Q: What does DFT-r2SCAN give for InGa$_{6}$P$_{3}$As$_{4}$ in Cm?
A: The lattice constant a is 6.905 Å, the lattice constant b is 3.986 Å and the lattice constant c is 22.93 Å.

Task: estimate the HISS result for a (100) film of SrMnRhGe2 (about 8 Å thick).
Answer: work function 3.69 eV